Computed values

When Ag2BeSnTe4 (I-4) (gap: HSE06, wavelength: 589, thickness: 500) is calculated with r2SCAN with spin-orbit coupling, by independent particles and with the shift to HSE06's gap, the difference in optical absorption threshold between polarizations including spin-orbit interaction is 0.04 eV, the α<sub>SOC</sub>(589 nm) is 34.86 per μm, the solar cell efficiency limit η<sub>max</sub> at 500 nm absorber thickness including spin-orbit interaction is 25.7 % and the ε<sub>∞</sub> (IPA+SOC) is 10.11. We ran r2SCAN with spin-orbit coupling, by independent particles and with the shift to HSE06's gap on monoclinic BiSb<sub>3</sub>S<sub>6</sub> (P2<sub>1</sub>/m) (gap: HSE06, wavelength: 589, thickness: 500) and found that its difference in optical absorption threshold between polarizations including spin-orbit interaction is 0.10 eV, its α<sub>SOC</sub>(589 nm) is 9.08 per μm, its solar cell efficiency limit η<sub>max</sub> at 500 nm absorber thickness including spin-orbit interaction is 25.5 % and its ε<sub>∞</sub> (IPA+SOC) is 12.14.